| Compound | Case | Method | Remark | Result |
|---|---|---|---|---|
| 2H-AlN | nearest-neighbor B_Al–Be_Al pair, charge -1, atom: N with 1 B at 1.62 Å, 2 Al at 1.91 Å and 1 Be at 1.98 Å, 1.6 Å from the defect | r²SCAN | - | N Bader charge q (ground state) -2.32 e; change in N Bader charge relative to the perfect crystal 0.08 e |
| β-Si3N4 (0001) surface without adsorbates | surface N atom (bonded to 2 Si, and to Si of the adsorbate; 0.1 Å below the adsorbate-free surface's top heavy atom; one of 2 alike) beside intact adsorbed Si2Cl6, adsorbed at a surface density of 0.67 × 10¹⁴ per cm² | r2SCAN on r2SCAN+rVV10 geometries | the surface is metastable, as it has a lower form; partly dissociated, with a bond stretched by over 18%; at best metastable, as a reacted form is lower | ground-state q_Bader(N) -2.23 e; Bader charge on N in the core-hole state, including the charge of the hole -1.69 e; initial-state ΔBE(N 1s) range across like atoms (max − min) 0.27 eV |
| bare GaN(10-10) | surface N atom (bonded to 3 Ga, and to Si of the adsorbate; 0.1 Å above the adsorbate-free surface's top heavy atom) beside reacted SiH3(NiPr2) (split into C6H16NSi (on Ga and N) and H (on Ga)), coverage 1.01 per nm² | r2SCAN on r2SCAN+rVV10 geometries | other products may be lower | ground-state q_Bader(N) -1.89 e; Bader charge on N in the core-hole state, including the charge of the hole -1.51 e |
| TiN(111) slab capped by a complete O plane in place of the next N plane, with one O–H bond per three capping O atoms | N atom (in C12H35HfN4; bonded to H, 2 C and Hf; donating an H bond to O; one of 3 alike) of reacted Hf(NEtMe)4 (turned into C12H35HfN4 (with H3 from the slab, on O)), adsorbed at a surface density of 0.62 × 10¹⁴ per cm² | r2SCAN on r2SCAN+rVV10 geometries | an idealized termination; other products may be lower; the hole is probably overscreened in this small cell | Bader charge on N in the core-hole state, including the charge of the hole -1.23 e; Bader electrons gained by the adsorbate upon core-hole creation (overestimates the charge transfer) 0.54 |